Simulation summary

Within AM05, selenium on the phosphorus site in Zr$_{2}$Ge$_{2}$PCl (P4mm, #99) (1 of 4 replaced) (remark: doubtful: it includes the strain energy of another functional's geometry) is found to have an energy of substitution of -0.58 eV.

Within DFT-r2SCAN, Zr substituting for Ti in TiTaSi4 (F222) (1 in 6) is found to have an energy of substitution of 0.21 eV.

Phosphorus on the nitrogen site (site 2 of 6) in Al$_{2}$GaIn$_{3}$N$_{6}$ (P1, #1) (1 of 12 replaced) was studied in DFT-r2SCAN, where its energy of substitution equals 2.58 eV.

Se substituting for S (site 6 of 9) in monoclinic TaS3 (P21/m) (1 in 36) was studied in MACE-MPA-0 (machine-learned potential) (remark: doubtful: it includes the strain energy of another functional's geometry), where its energy of substitution equals 0.33 eV.

Aluminum on the germanium site in ordered Ge$_{0.125}$Si$_{0.875}$ (R3, #146) (1 of 4 replaced) was studied in MACE-MPA-0 (machine-learned potential), where its energy of substitution equals 0.17 eV.

Within SevenNet-0 (machine-learned potential), P substituting for C in Hf2CN (R-3m) (1 in 7) is found to have an energy of substitution of 0.78 eV.

Within DFT (LDA), P substituting for Te in 1T-TiTe2 (P-3m1) (1 in 18) (remark: doubtful: it includes the strain energy of another functional's geometry) is found to have an energy of substitution of 0.61 eV.

Within DFT-r2SCAN, gallium on the germanium site (site 1 of 2) in SnGe$_{2}$SeTe$_{2}$ (Cm, #8) (1 of 8 replaced) is found to have an energy of substitution of -0.16 eV.

Bismuth on the tellurium site (next to 2 Mn and 2 Zn) in Zn$_{2}$MnTe$_{3}$ (Cm, #8) (1 of 18 replaced) was studied in DFT-r2SCAN (remark: doubtful: it includes the strain energy of another functional's geometry), where its energy of substitution equals 2.27 eV.

Al substituting for Si in ZnSiSb2 (R3m) (1 in 13) was studied in AM05 (remark: doubtful: it includes the strain energy of another functional's geometry), where its energy of substitution equals -0.66 eV.

Cadmium on the bismuth site (site 1 of 2) in GaBi$_{2}$ScO$_{6}$ (R3, #146) (1 of 8 replaced) was studied in DFT (LDA) (remark: doubtful: it includes the strain energy of another functional's geometry), where its energy of substitution equals 1.50 eV.

Hg substituting for Al (site 1 of 3) in InAlN2 (P3m1) (1 in 9) was studied in DFT-PBE, where its energy of substitution equals 5.57 eV.

Within MACE-MPA-0+D3(BJ) (machine-learned potential), lead on the lithium site (next to 5 Li and 4 N) in Nb$_{2}$Li$_{16}$N$_{8}$O (R$\bar{3}$, #148) (1 of 16 replaced) is found to have an energy of substitution of 3.78 eV.

Within PET-OMat-S (machine-learned potential), germanium on the silicon site in wurtzite-derived zinc silicon nitride (1 of 8 replaced) is found to have an energy of substitution of 2.47 eV.

Within DFT-PBEsol, phosphorus on the oxygen site (2-fold site) in zinc tungstate (P2/c, #13) (1 of 16 replaced) is found to have an energy of substitution of 5.91 eV.

Within DFT-r2SCAN, chlorine on the selenium site in Te$_{5}$Se (C2, #5) (1 of 6 replaced) (remark: doubtful) is found to have an energy of substitution of 0.05 eV.